DFT results

At the PBEsol level, AlAsBiIn (space group P-4m2) (remark: without LO-TO splitting) shows a highest optical phonon frequency at Γ of 320 cm⁻¹.
At the PBEsol level, 1T-palladium diselenide (space group P-3m1) ([0001]–[1-100] shear strain: +0.75%) shows a N(E) within ~0.2 eV of E_F of 0.405 states/eV per atom, a mean carrier speed at the Fermi energy of 5.740 10⁵ m/s, a strain energy per atom of 0.048 meV/atom and a shear stress component of 0.144 GPa.
At the r2SCAN level, TiAl3-type InPd3 (+2.25% uniaxial strain parallel to [110]) shows a lowest q = 0 optical phonon frequency ν_opt (minus sign if imaginary) of 131.3 cm⁻¹.
At the r2SCAN level, MgO3Zn2 (space group Cmc21) shows a lattice parameter a of 3.253 Å, a unit-cell parameter b of 16.82 Å, a c lattice constant of 5.179 Å, a density ρ of 4.759 g/cm3 and a ⟨d_NN⟩ of 1.967 Å.
According to PET-MAD-S 1.6 (machine-learned potential), wurtzite beryllium monoxide (space group P63mc) ([1-100]–[11-20] shear strain: +4.5%) has a strain energy per atom of 7.050 meV/atom and a shear stress component of 7.343 GPa.
According to LDA+U, Cu4ErIn (space group F-43m) (in the ErAuCu4 lattice) has a total magnetic moment per atom of 0.5 μB/atom.
According to PBEsol, Ta3WCo2 (space group Fmm2) (+1.5% biaxial strain in the (001) plane) has a N(E) within ~0.2 eV of E_F of 0.846 states/eV per atom, a strain energy per atom of 6.966 meV/atom and an average in-plane stress (σ_xx + σ_yy)/2 (tensile > 0) of 5.048 GPa.
At the PBEsol+D3(BJ) level, As3B2Ga4Sb3 (space group P3m1) (ε_biax = +1% in the (0001) plane) shows a theoretical electronic band gap of 0.0 eV.
At the PBEsol level, MgCd2Hg2Se5 (space group I-4m2) (-1.2% uniaxial strain along [110]) (remark: doubtful: the gap is so narrow that the bands may be crossed or inverted) shows a theoretical direct gap E_g,dir of 0.054 eV.
At the PET-MAD-S 1.6 (machine-learned potential) level, hexagonal titanium diboride (ε_biax = -1.2% in the (10-10) plane) shows a lowest q = 0 optical phonon frequency ν_opt (minus sign if imaginary) of 499.8 cm⁻¹.
At the HSE06 level, AcBr2I (space group Cmcm) shows a theoretical electronic band gap of 3.8 eV.
According to PBEsol, AlInPd2 (space group P63/mmc) has an aggregate shear-wave velocity V_S of 2.329 km/s and a Debye characteristic temperature from elastic data of 305.4 K.
At the r2SCAN+D3(BJ) level, PtS2 (space group P63mc) (-0.8% biaxial strain in the (0001) plane) shows a strain perpendicular to the (0001) plane of 1.001 %.
At the MACE-MPA-0 (machine-learned potential) level, Sc4TiO8 (space group C2/m) shows a bulk elastic modulus of 114 GPa.
At the EAM (force field) level, NiAu3 (space group I4/mmm) shows a cell volume per atom of 16 Å³ per atom.
At the r2SCAN level, SrPtAgGe2 (space group F222) shows a lattice parameter a of 6.295 Å, a unit-cell parameter b of 6.321 Å, a c lattice constant of 10.34 Å, a density ρ of 8.652 g/cm3, a ⟨d_NN⟩ of 2.740 Å and a mean bond length at the Pt site for 4-fold coordination of 2.581 Å.